First-principles data

* Co₃Ga₄ (space group R3̄m): DFT-r2SCAN largest atomic moment 0.70 μB, magnetisation 0.00 T, size of the spin polarisation at Fermi level 0.00 %, lead of parallel spins over the best other order -6 meV per magnetic atom
* Fe₃CoB₄(211) surface (space group Amm2): DFT-r2SCAN surface energy 2.15 J/m²